{"compound": "orthorhombic Sr2AlInBi4", "space_group": "Pmma, #51", "system": "superlattice with a 2 + 2 repeat", "method": "DFT (r2SCAN)", "mean Al–neighbor distance (12 nearest neighbors) [Å]": 3.456}